Calculated properties

When Si₂CN₄(100) [Aea2] with an In₂O₃(100) [Ia-3] overlayer is calculated with r2SCAN+rVV10, the ideal work of separation is 1.70 J/m2, the shortest distance across the interface is 1.60 Å and the interfacial dipole energy is 0.25 eV.
We ran r2SCAN+rVV10 on Te(10-10) [P3₁21] with an YPt₃(100) [Pm-3m] overlayer and found that its shortest distance across the interface is 2.55 Å and its interfacial dipole energy is 0.47 eV.
We ran r2SCAN+rVV10 with HSE06 band edges on GaAs(110) [F-43m] covered by Zr₅Te₄(110) [I4/m] (remark: this method failed a lab check: a barrier's change between two metals on one substrate) and found that its barrier height ΦBn is 0.70 eV and its barrier height ΦBp is 0.61 eV.
When Ga₂AsP(100) [P-4m2] [zincblende (110)] with a ZnF₂(100) [P4₂/mnm] overlayer is calculated with r2SCAN+rVV10, the ideal work of separation is 1.00 J/m2, the shortest distance across the interface is 1.90 Å and the interfacial dipole energy is 0.97 eV.
When SnO(001) [P4/nmm] with a VN(100) [Fm-3m] overlayer is calculated with r2SCAN+rVV10, the shortest distance across the interface is 3.30 Å and the interfacial dipole energy is -0.15 eV.
When AlN(0001)A [P6₃mc] with an IrSi(010) [Pnma] overlayer is calculated with r2SCAN+rVV10, the shortest distance across the interface is 1.74 Å and the interfacial dipole energy is -0.22 eV.
When a vertical WSeS/phosphorene heterostructure of monolayers is calculated with HSE06 with r2SCAN's spin-orbit shift, the computed band gap of phosphorene is 1.554 eV and the computed band gap of WSeS is 1.904 eV.
We ran DFT-r2SCAN on NiSi deposited on Si(111), with segregated Li and found that its interface energy E_int is 0.92 J/m2.
We ran r2SCAN with HSE06 band edges on VN deposited on ZnSe(110) (remark: this method failed a lab check: a barrier's change between two contacts on one III–V crystal; this method failed a lab check: a barrier's change between two nitrides or other such compounds on Si or Ge) and found that its barrier height ΦBn is 1.38 eV and its barrier height ΦBp is 0.91 eV.
We ran r2SCAN+rVV10 on a Co(0001)/Ti-terminated CaTiO₃(010) stack and found that its metal–substrate distance is 1.51 Å.
We ran DFT-HSE06 on a substitutional Ge impurity (Al or Ga site) at the Al₀.₂₅Ga₀.₇₅As/GaAs(001) interface (1.56 × 10¹⁴ atoms per square centimeter) and found that its site energy when replacing gallium in the interior of GaAs, with the main interface site taken as zero is 0.02 eV, its site energy w.r.t. the main interface site (substituting for Ga, 1st GaAs atomic layer) is 0.02 eV, its relative energy (Ga site in the 2nd atomic layer of Al₀.₂₅Ga₀.₇₅As vs. main interface site) is 0.00 eV and its site energy when replacing gallium in the interior of Al₀.₂₅Ga₀.₇₅As, with the main interface site taken as zero is 0.01 eV.
When Si0.6875Ge0.21875Sn0.09375/Ge on Si(001) is calculated with HSE06 with spin–orbit coupling, the conduction band offset Ec(Ge) − Ec(Si₀.₆₈₇₅Ge₀.₂₁₈₇₅Sn₀.₀₉₃₇₅) is 0.348 eV, the valence band offset Ev(Si₀.₆₈₇₅Ge₀.₂₁₈₇₅Sn₀.₀₉₃₇₅) − Ev(Ge) is -0.481 eV, the computed band gap of Si₀.₆₈₇₅Ge₀.₂₁₈₇₅Sn₀.₀₉₃₇₅ is 0.589 eV and the computed band gap of Ge is 0.455 eV.
We ran r2SCAN+rVV10 with HSE06 band edges on a KBrO₃(11-20) [R3m]/FeSi₂(010) [Cmce] heterostructure and found that its valence band offset Ev(KBrO₃) − Ev(FeSi₂) is -1.81 eV and its conduction band offset Ec(KBrO₃) − Ec(FeSi₂) is 1.36 eV.
When Sc₃In deposited on AlGaN₂(10-10) is calculated with r2SCAN with HSE06 band edges (remark: this method failed its lab check), the barrier height ΦBn is 2.02 eV and the barrier height ΦBp is 2.16 eV.
When Dy deposited on SiGe(110) is calculated with r2SCAN with HSE06 band edges (remark: 4f levels left out), the barrier height ΦBn is 0.73 eV and the barrier height ΦBp is 0.31 eV.
We ran r2SCAN+rVV10 on a Cd(0001)/WC-terminated W₂C(110) stack and found that its ideal work of separation is 2.07 J/m2, its work of adhesion (capped at twice the metal surface energy) is 0.92 J/m2, its equilibrium contact angle is 0 degrees and its metal–substrate distance is 1.87 Å.